[DFT-PBEsol] Sc6Bi2SbTe3 in C2/m, (001)-plane biaxial strain: -3%: density of states within about 0.4 eV of the Fermi level = 0.526 states/eV per atom, energy relative to the unstrained cell = 12.55 meV/atom, mean in-plane stress, positive in tension = -2.652 GPa
[DFT (LDA)] HfNbTaTiC4 in P-1: density of states within about 0.4 eV of the Fermi level = 0.298 states/eV per atom
[rev-vdW-DF2] Ga2B4N5P in P3m1, lattice fixed to that of Al2B4N5P (remark: doubtful): density of states within about 0.4 eV of the Fermi level = 0.204 states/eV per atom
[MVS] La2Y4Li5Cu in I4/mmm: density of states within about 0.4 eV of the Fermi level = 1.001 states/eV per atom
[vdW-DF2] TiMoSe2Te2 in C2/m: density of states within about 0.4 eV of the Fermi level = 0.738 states/eV per atom
[MN15-L] Hf4MoSe8Te2 in P3m1: density of states within about 0.4 eV of the Fermi level = 0.334 states/eV per atom
[r2SCAN+rVV10] CaLa3Pd2Si2 in P1: density of states within about 0.4 eV of the Fermi level = 0.644 states/eV per atom
[DFT-PBEsol] Pt2NiAgCo8 in P2/m, -2% [010] uniaxial strain: density of states within about 0.4 eV of the Fermi level = 1.077 states/eV per atom, spin polarisation near the Fermi level = -63.69 %, largest spin moment on one atom = 1.764 μB, energy relative to the unstrained cell = 1.891 meV/atom, uniaxial stress, positive in tension = -2.577 GPa